DFT results

crystal, symmetry, case, theory, remark, result
In₈P₅As₃, P3m1, "Si-on-P substitution (site 5 of 5), 1 in 15", HSE06 hybrid DFT, -, substitution energy E_sub 2.05 eV
ZrNbRu2, Fm-3m, -, r2SCAN meta-GGA, -, unit cell dimension a 6.413 angstrom; calculated density 9.729 g/cc; avg. NN distance rNN 2.777 angstrom; shortest interatomic contact 2.777 angstrom
Sb₆Se₄Te₅, C2/m, -, rVV10, -, heat of formation -0.17 eV atom⁻¹
La-Al-Sn compound La₃Al₂Sn₂, Immm, "(010) surface plane, 9.1 Å film", HSE06 hybrid DFT, -, density of states within about 0.2 eV of the Fermi energy 0.666 states/eV per atom
lithium barium calcium phosphide Li₂BaCaP₂, P-3m1, "(11-20) surface plane, 8.8 Å film", SCAN+rVV10, -, ionization potential 3.37 eV
francium sodium hydride FrNaH₂, P4/nmm, "neutral Na vacancy, 32-atom cell, from the pure elements", r²SCAN+rVV10, doubtful: the cell's symmetry or starting geometry may have kept it from a lower structure, defect formation enthalpy ΔHf 3.05 eV
ilmenite-type ZnTiO₃, R-3, "Mo-on-Ti substitution, 1 in 8", DFT (PBEsol), -, total magnetic moment per cell 2 Bohr magnetons; highest spin moment of any atom 0.948 Bohr magnetons
HfSnS₂Se₂, P-3m1, "Bi-on-Sn substitution, 1 in 4", HSE06+D3(BJ), doubtful: it includes the strain energy of another functional's geometry, substitution energy E_sub 1.61 eV
Hf₂N₂Se, Immm, "P-on-Se substitution, 1 in 5", HSE06 hybrid DFT, -, theoretical maximum gap around the Fermi energy 1.481 eV; theoretical highest occupied to lowest unoccupied eigenvalue gap 1.204 eV; total magnetic moment per cell 1 Bohr magnetons; highest spin moment of any atom 0.555 Bohr magnetons
Zr-Ir-Pt compound ZrIrPt₂, P4/mmm, "Hf-on-Zr substitution, 1 in 8", SG4, doubtful: it includes the strain energy of another functional's geometry, substitution energy E_sub -0.24 eV
Pd₈ON₁₅, R-3, close pair, r²SCAN+rVV10, doubtful, energy change ΔE on forming the pair from isolated defects -0.102 eV
Ca5LaN4, C2/m, -, DFT (PBEsol), -, volume 20.0 Å³/atom
Nb-Mn-Ru-Ir compound NbMnRuIr, F-43m, -, DFT-LDA, doubtful: it includes the strain energy of another functional's geometry, heat of formation -0.08 eV atom⁻¹
L12 AuCu₃, Pm-3m, "Li-on-Cu substitution, 1 in 24", HISS, -, density of states within about 0.4 eV of the Fermi energy 0.218 states/eV per atom
tetragonal Nb₄N₃, -, -, rMS-RPBEl, -, density of states within about 0.4 eV of the Fermi energy 0.393 states/eV per atom
magnesium cadmium mercury telluride Mg₂CdHg₄Te₇, Cm, "neutral Hg vacancy (site 1 of 4), 42-atom cell", r2SCAN meta-GGA, -, mean outward displacement of first-shell atoms from the defect site -0.248 angstrom; largest displacement of a host atom 0.354 angstrom
iron cobalt nitride Fe₆Co₂N, I4/mmm, -, r2SCAN meta-GGA, -, volume 11.2 Å³/atom
Sc2Rh4Pt2B, I4/mmm, -, DFT (PBEsol), -, density of states within about 0.2 eV of the Fermi energy 0.705 states/eV per atom; G_VRH 99.93 GPa; isotropic Young's modulus in the Voigt–Reuss–Hill (VRH) scheme 260.9 GPa; C11 370.9 GPa; C12 132.3 GPa; C13 164.7 GPa
Ti-V-Mo compound Ti₂VMo₂, -, "slab model of the (0001) surface, about 14 Å thick (on the ordered crystal's own axes), with Hf for the outermost Ti", r2SCAN meta-GGA, -, density of states within about 0.2 eV of the Fermi energy 1.113 states/eV per atom
LaSn, Cmcm, "(001) surface, 8.8 Å film", r²SCAN+SOC, -, work function Φ 2.98 eV
Co2PtNi, I4/mmm, "neutral Pt-on-Co antisite, 36-atom cell", r2SCAN meta-GGA, -, mean outward displacement of first-shell atoms from the defect site 0.045 angstrom; largest displacement of a host atom 0.059 angstrom
magnesium cadmium boride MgCd₃B₈, P6/mmm, -, r2SCAN meta-GGA, -, volume 10.7 Å³/atom
W-Fe-Pt compound WFePt₂, I4/mmm, -, MS-B86bl, -, theoretical Eg 0.00 eV
hafnium titanium molybdenum nitride Hf₂TiMoN₂, Amm2, -, r2SCAN meta-GGA, -, density of states within about 0.2 eV of the Fermi energy 0.487 states/eV per atom
scandium osmium germanide ScOsGe, P-62m, -, r²SCAN+SOC, -, density of states within about 0.4 eV of the Fermi energy 0.255 states/eV per atom
Li3PS4, Pmn21, "Br substituting for S (site 2 of 3), 1 in 16", DFT (PBEsol), -, total magnetic moment per cell 1 Bohr magnetons; highest spin moment of any atom 0.247 Bohr magnetons
Hf-Ta-Ni compound Hf₂TaNi, P4/mmm, -, r2SCAN meta-GGA, -, unit cell dimension a 3.090 angstrom; length of lattice vector c 7.502 angstrom; calculated density 13.83 g/cc; avg. NN distance rNN 2.814 angstrom; shortest interatomic contact 2.743 angstrom
antifluorite Mg₂C, -, "Cl-on-C substitution, 1 in 16", r2SCAN meta-GGA, -, unit cell dimension a 5.477 angstrom; mean dopant-site bond length (CN = 8) 2.648 angstrom; volume change per atom 3.040 %
GaAl3PSb3, R3m, "(11-20) surface, 10.6 Å film", DFT (PBEsol), -, ionization potential 4.92 eV
Zr-Ir-Au-Al compound Zr₃Ir₂AuAl₃, P-62m, -, r²SCAN+SOC, -, density of states within about 0.2 eV of the Fermi energy 0.258 states/eV per atom
palladium boride Pd₂B, Pnnm, "Bi-on-Pd substitution, 1 in 16", HSE06 hybrid DFT, -, density of states within about 0.4 eV of the Fermi energy 0.205 states/eV per atom
Nb-W-Co compound NbWCo₄, P-3m1, "Pd-on-Co substitution (site 1 of 3), 1 in 24", WC, -, density of states within about 0.4 eV of the Fermi energy 1.470 states/eV per atom